Computed values

At the r2SCAN level, Ac2MnScS6 (P21/c) shows a quadrupole coupling size (Sc) of 21.5 MHz, a highest NQR line (Sc) of 4.25 MHz, a field gradient Vzz (Ac) of 10.7 ×10²¹ V/m² and a field gradient's asymmetry (Ac) of 0.77.
At the r2SCAN level, Y2PdCu (P21/m) shows a quadrupole coupling size (Cu) of 21.5 MHz and a highest NQR line (Cu) of 10.9 MHz.
At the r2SCAN level, Ta2ZnC (P6_3/mmc, hexagonal) shows a quadrupole coupling size (Zn) of 24.3 MHz, a highest NQR line (Zn) of 7.29 MHz, a field gradient Vzz (C) of 0.24 ×10²¹ V/m² and a field gradient's asymmetry (C) of 0.00.
According to r2SCAN, RbV2SbO8 (Pnma, orthorhombic) has a quadrupole coupling size (Sb) of 19.6 MHz and a highest NQR line (Sb) of 5.69 MHz.
At the r2SCAN level, LaTiGe (I4/mmm, tetragonal) shows a quadrupole coupling size (Ti) of 5.44 MHz, a highest NQR line (Ti) of 1.15 MHz, a field gradient Vzz (Ge) of 0.66 ×10²¹ V/m², a field gradient's asymmetry (Ge) of 0.00, a quadrupole coupling size (Ge) of 3.13 MHz and a highest NQR line (Ge) of 0.522 MHz.
At the r2SCAN+U+rVV10 level, NaCu2TeCl8 (P-1) shows a quadrupole coupling size (Cu) of 42.7 MHz, a highest NQR line (Cu) of 22.1 MHz, a field gradient Vzz (Te) of -8.38 ×10²¹ V/m² and a field gradient's asymmetry (Te) of 0.78.
At the r2SCAN level, HfTiAuN (Cmcm, orthorhombic) shows a quadrupole coupling size (Ti) of 5.44 MHz, a highest NQR line (Ti) of 1.17 MHz, a field gradient Vzz (N) of -0.82 ×10²¹ V/m², a field gradient's asymmetry (N) of 0.89, a quadrupole coupling size (N) of 0.407 MHz and a highest NQR line (N) of 0.395 MHz.
According to r2SCAN+rVV10, Ba3Cu2Zn2As4 (P-3m1, trigonal) has a quadrupole coupling size (Zn) of 0.252 MHz and a highest NQR line (Zn) of 0.076 MHz.
At the r2SCAN+rVV10 level, Rb4MgCl6 (R-3c) shows a quadrupole coupling size (Cl) of 8.79 MHz and a highest NQR line (Cl) of 4.44 MHz.
At the r2SCAN+rVV10 level, KMgAlSb2 (C2/m, monoclinic) shows a quadrupole coupling size (Mg) of 3.35 MHz, a highest NQR line (Mg) of 0.942 MHz, a field gradient Vzz (Al) of -1.20 ×10²¹ V/m², a field gradient's asymmetry (Al) of 0.89, a quadrupole coupling size (Al) of 4.27 MHz and a highest NQR line (Al) of 1.15 MHz.
At the r2SCAN level, Sr2Cu2Ga3 (C2/m, monoclinic) shows a quadrupole coupling size (Cu) of 13.1 MHz and a highest NQR line (Cu) of 6.56 MHz.
At the r2SCAN level, Ta2NiPd6 (P4_2/mnm, tetragonal) shows a quadrupole coupling size (Ni) of 23.6 MHz and a highest NQR line (Ni) of 11.9 MHz.
According to r2SCAN, TiPtAl (P63/mmc) has a quadrupole coupling size (Al) of 10.9 MHz and a highest NQR line (Al) of 3.26 MHz.
At the r2SCAN+rVV10 level, KLiInAs2 (C2/m, monoclinic) shows a quadrupole coupling size (Li) of 0.115 MHz, a highest NQR line (Li) of 0.060 MHz, a field gradient Vzz (In) of -6.75 ×10²¹ V/m², a field gradient's asymmetry (In) of 0.62, a quadrupole coupling size (In) of 126 MHz and a highest NQR line (In) of 20.3 MHz.
According to r2SCAN, RbKV2O6 (C2/c, monoclinic) has a quadrupole coupling size (K) of 1.60 MHz, a highest NQR line (K) of 0.897 MHz, a field gradient Vzz (V) of -4.24 ×10²¹ V/m², a field gradient's asymmetry (V) of 0.81, a quadrupole coupling size (V) of 5.33 MHz and a highest NQR line (V) of 1.06 MHz.
According to r2SCAN+rVV10, CsCrP2Se5S2 (C2, monoclinic) has a quadrupole coupling size (Cr) of 0.664 MHz, a highest NQR line (Cr) of 0.333 MHz, a field gradient Vzz (P) of 2.36 ×10²¹ V/m², a field gradient's asymmetry (P) of 0.30, a field gradient Vzz (S) of 18.2 ×10²¹ V/m² and a field gradient's asymmetry (S) of 0.39.
According to r2SCAN+rVV10, Rb2CuRhBr6 (P-3m1) has a quadrupole coupling size (Br) of 260 MHz and a highest NQR line (Br) of 132 MHz.
According to r2SCAN+rVV10, NaZnInCl6 (P-31c, trigonal) has a quadrupole coupling size (Zn) of 0.155 MHz, a highest NQR line (Zn) of 0.046 MHz, a field gradient Vzz (In) of 1.02 ×10²¹ V/m², a field gradient's asymmetry (In) of 0.00, a quadrupole coupling size (In) of 19.1 MHz and a highest NQR line (In) of 3.18 MHz.
According to r2SCAN+rVV10, CuC3H6S3I (P-1) has a quadrupole coupling size (I) of 378 MHz and a highest NQR line (I) of 105 MHz.
According to r2SCAN+rVV10, C14H8Cu2N6O (C2/c, monoclinic) has a quadrupole coupling size (O) of 8.18 MHz and a highest NQR line (O) of 2.44 MHz.
According to r2SCAN+rVV10, KLaHgBr6 (P-31c) has a quadrupole coupling size (La) of 3.75 MHz, a highest NQR line (La) of 0.804 MHz, a field gradient Vzz (Br) of 15.1 ×10²¹ V/m², a field gradient's asymmetry (Br) of 0.72, a quadrupole coupling size (Br) of 113 MHz and a highest NQR line (Br) of 61.1 MHz.
At the r2SCAN level, Ca2NiPt4Si3 (P-4m2, tetragonal) shows a quadrupole coupling size (Ni) of 6.33 MHz and a highest NQR line (Ni) of 3.16 MHz.
At the r2SCAN level, ZrMn6Ge6 (P6/mmm, hexagonal) shows a quadrupole coupling size (Mn) of 38.1 MHz and a highest NQR line (Mn) of 11.1 MHz.
According to r2SCAN, Ba2Mg3Cu2 (C2/m, monoclinic) has a quadrupole coupling size (Cu) of 20.3 MHz and a highest NQR line (Cu) of 10.5 MHz.